Calculations on Zr on Hf's site next to a vacancy of O in monoclinic HfO2 in P21/c (on the O site with 4 Hf neighbours at a mean 2.20 Å, net spin 0 μB at charge 0 and 1 μB at charge -1) with r²SCAN (remark: from an extrapolated curve; such values missed their lab check) yield a Franck–Condon shift d_FC in charge state -1, from the geometry of charge state 0 of 0.64 eV and a Huang–Rhys factor S for relaxation in charge state -1 from the geometry of charge state 0 of 15.